[PBEsol] GaAl2PAs2 in P3m1, (11-20) surface, 4.0 Å film: surface energy = 0.67 J/m2
[PET-OMAD-S (machine-learned potential)] orthorhombic PtAgCu2 in Pmm2, (110)-oriented surface, d_slab = 6.6 Å: surface energy = 1.40 J/m2
[PBEsol] orthorhombic NbPt2 in Immm, (010)-oriented surface, d_slab = 9.9 Å: surface energy = 3.06 J/m2
[PBE] orthorhombic Ga4AlP5 in Imm2, (100)-oriented surface, d_slab = 3.9 Å: surface energy = 0.61 J/m2
[r2SCAN] tetragonal WSi2 in I4/mmm, (001) surface, 7.9 Å film (remark: doubtful: it includes the strain energy of another functional's geometry): surface energy = 2.56 J/m2
[r2SCAN] stishovite (SiO2) in P42/mnm, (001) surface, 8.1 Å film (remark: doubtful: it includes the strain energy of another functional's geometry): surface energy = 2.75 J/m2 [experiment: SiO2 (phase not stated): mean surface energy 0.307 J/m² (silica)]
[PBEsol] B1 zinc monoxide, (001)-oriented surface, d_slab = 8.5 Å: surface energy = 0.76 J/m2
[LDA] hexagonal HfCoGa in P-62m, (10-10)-oriented surface, d_slab = 17.9 Å (remark: doubtful: it includes the strain energy of another functional's geometry): surface energy = 2.71 J/m2